With DFT-LDA, we obtain for NiAs-type AuSn a DOS within ~0.4 eV of EF of 0.333 states/eV per atom.
With DFT (PBE), we obtain for a Pt dopant on a Ru site in RuAu₄ [R3̄m, no. 166] (+1.5% (0001) biaxial strain ({111} of the parent cubic lattice), 14.3% Pt-doped) a DOS within ~0.4 eV of EF of 0.643 states/eV per atom, an electron spin polarization in an energy window around EF of -7.37 %, a total spin magnetic moment of the cell of 6.592 μ_B and a largest on-site spin moment of 0.931 μ_B.
Calculations on a B dopant on a P site (site 1 of 2) in Mn₂P [P6̄2m, no. 189] (16.7% B-doped) with DFT-LDA yield a DOS within ~0.4 eV of EF of 1.015 states/eV per atom, an electron spin polarization in an energy window around EF of 15.73 %, a total spin magnetic moment of the cell of 17.68 μ_B and a largest on-site spin moment of 2.252 μ_B.
Calculations on an Al dopant on a Pb site in antifluorite Mg₂Pb (12.5% Al-doped) with revTPSS yield a DOS within ~0.4 eV of EF of 0.199 states/eV per atom.